Computed values

Formula; Space group; Functional; Maximum local spin moment [μB]
ZnMnPbF6; P312; hybrid DFT (HSE06); 4.644